Calculated properties

## Al3 As2 Sb1 (P3m1)
GGA-PBE results
a-axis lattice constant: 4.173 angstrom
lattice parameter c: 10.23 angstrom

## GeTi3O8 (C222), N substituting for O (site 1 of 3), 12.5% N
PBE0 results
remark: doubtful
calculated max. energy gap near E<sub>F</sub>: 2.385 eV
calculated energy gap between occupied and unoccupied states: 2.385 eV

## B4PN3 (P-43m)
GGA-PBE results
empirically predicted hardness H<sub>V</sub>: 39.44 GPa
isotropic aggregate V<sub>P</sub>: 13.85 km/s
speed of sound (shear waves, polycrystal): 8.949 km/s
θ<sub>D</sub> from the mean sound velocity: 1501 K

## Li2SnN2 (P-3m1), (10-11) surface, 7.6 Å film
PBE0@PBE results
valence band maximum below the vacuum level: 4.88 eV

## F9 Lu1 Sc2 (Cmmm), neutral Lu interstitial, simulation box of 24 atoms
GGA-PBEsol results
largest displacement magnitude among host-lattice atoms: 0.917 angstrom

## Cu6 Ga1 Pt1 (P4/mmm), neutral Cu vacancy (next to 8 Cu and 4 Ga), simulation box of 32 atoms
GGA-PBE results
DOS near E<sub>F</sub> (about ±0.4 eV): 0.345 states/eV per atom

## cubic CaTiO<sub>3</sub> (Pm-3m), neutral Ti antisite on the Ca site, simulation box of 40 atoms
GGA-PBEsol results
average displacement of first-nearest-neighbor atoms away from the defect site: -0.039 angstrom
largest displacement magnitude among host-lattice atoms: 0.039 angstrom

## B1 Be1 Ti1 (P-6m2)
GGA-PBEsol results
remark: doubtful: it includes the strain energy of another functional's geometry
enthalpy of formation: -0.56 eV per atom

## (11-20)-oriented CuPt-type InAlP<sub>2</sub> surface, 8.0 Å slab
PBE+D3(BJ) results
CBM depth below vacuum: 3.98 eV

## Sn2GeSi (R3m)
GGA-PBEsol results
bulk modulus: 58 GPa

## As1 Fe3 Ni1 Sb7 (Pm)
GGA-PBE results
net magnetic moment μ: 0.15 μ_B/atom

## N3 Ta2 Ti1 (I4/mmm), neutral N vacancy (next to 5 Ta and 1 Ti), 30-atom supercell, referenced to the pure elements
GGA-PBEsol results
formation energy: 1.22 eV

## (11-20)-oriented Al1 N2 Ti1 surface (P3m1), 9.5 Å slab
r²SCAN results
work function φ: 3.05 eV

## H4 Li1 Na3 (Pm-3m)
r²SCAN+D3(BJ)-ATM results
volume: 12.2 A^3/atom

## Co1 P3 (Im-3), Zn substitutional on Co, dopant: Zn, 12.5%
GGA-PBEsol results
a-axis lattice constant: 7.705 angstrom
average bond length at the dopant site (6 nearest neighbors): 2.382 angstrom
change in average atomic volume: 2.620 %

## In4 S1 Te5 (Cm), neutral H interstitial, 30-atom supercell, referenced to the pure elements
PBE+D3 results
remark: doubtful: it includes the strain energy of another functional's geometry
formation energy: 0.21 eV